A C atom (in C5H14InO; bonded to H, O and 2 C) of reacted InMe2(OiPr) (turned into C5H14InO (with H from the slab, on O)) on α-cristobalite SiO2(101) surface with 4.9 single silanol groups per nm² (surface coverage 0.61 nm⁻²) was studied in PBEsol ΔSCF on r2SCAN+rVV10 geometries (remark: its lab check passed, but had no case like this; other products may be lower), where its core-level C 1s binding energy (from the vacuum level of the adsorbate-free surface, calibrated to one measured line) equals 292.70 eV. A C atom (in C6H16HfN2; bonded to 3 H and N; C-N 1.45 Å) of the adsorbed product of the step O-H* + O-Hf(NEtMe)3* → (O)2Hf(NEtMe)2* + HNEtMe (earlier: Hf(NEtMe)4 binds at O-H and loses NEtMe as HNEtMe) on hydroxylated monoclinic HfO2(-111), with 2.3 terminal OH and 2.3 bridging OH per nm² (coverage 0.76 per nm²) was studied in r2SCAN ΔSCF on r2SCAN+rVV10 geometries (remark: its lab check passed, but had no case like this; the product may have lower forms), where its core-level C 1s binding energy (from the vacuum level of the adsorbate-free surface, calibrated to one measured line) equals 290.59 eV. A C atom (in C2H6ClSi; bonded to 3 H and Si, and to Ru of the surface) of reacted SiMe2Cl2 (split into C2H6ClSi (on Ru) and Cl (on Ru)) on adsorbate-free Ru(0001) (surface coverage 0.99 nm⁻²) was studied in r2SCAN ΔSCF on r2SCAN+rVV10 geometries (remark: its lab check passed, but had no case like this; other products may be lower), where its core-level C 1s binding energy (from the Fermi level, calibrated to one measured line) equals 283.69 eV. A C atom (bonded to H, N and C; one of 2 alike) of intact adsorbed pyridine on half-monolayer (2×1) phase of O in triply coordinated sites on Mo(110) (surface coverage 0.89 nm⁻²) was studied in PBEsol ΔSCF on r2SCAN+rVV10 geometries (remark: its lab check passed, but had no case like this), where its core-level C 1s binding energy (from the Fermi level, calibrated to one measured line) equals 285.11 eV. Within r2SCAN ΔSCF on r2SCAN+rVV10 geometries, a C atom (bonded to 3 H and In; one of 3 alike) of intact adsorbed InMe3 on amorphous Si3N4 with 4.3 NH2 and 4.3 NH per nm² (coverage 0.86 per nm²) (remark: its lab check passed, but had no case like this; one small patch, and a learned potential made the glass; the surface is metastable, as it has a lower form; at best metastable, as a reacted form is lower) is found to have a core-level C 1s binding energy (from the vacuum level of the adsorbate-free surface, calibrated to one measured line) of 287.34 eV.